DFT results

SnGeO4 (space group I-4)
functional: G0W0+BSE
median of the optical transition energies: 9.769 eV

Cl5 H1 Si2 (space group P2$_1$/c)
functional: vdW-DF2
hole effective mass (harmonic mean over directions): 2.689 m_0